CNa in Immm; WC; heat of formation 0.31 eV/atom; vs experiment: Na2C2 (I41/acd): formation enthalpy = 17.2 kJ/mol
ZnZr<sub>3</sub> in I4/mmm; r2SCAN; bulk resistivity at room temperature 44.2 micro-ohm cm
MgHgZnS3 in Imm2; PBEsol; mean atomic volume 22.2 Å3/atom
Ge<sub>7</sub>SiZr<sub>4</sub> in Cm; r2SCAN+SOC; mean atomic volume 18.1 Å3/atom
Si<sub>7</sub>Sn in Cm, +0.8% equibiaxial strain in (001); PET-OMat-S (machine-learned potential); strain-induced change in total energy 1.312 meV per atom; average in-plane stress (σ<sub>xx</sub> + σ<sub>yy</sub>)/2 (tensile > 0) 1.203 GPa
BaBiO<sub>6</sub>Pd in P312; WC; electronic density of states near the Fermi level (within about 0.2 eV) 0.965 states/eV per atom
CaFHO in R3m, (0001)-plane biaxial strain: +1.6%, cell clamped out of plane; DD-r2SCANH; theoretical smallest direct gap 9.576 eV
Ge<sub>2</sub>Si<sub>4</sub>V<sub>2</sub>W in C222; HSE06; theoretical band gap 0.00 eV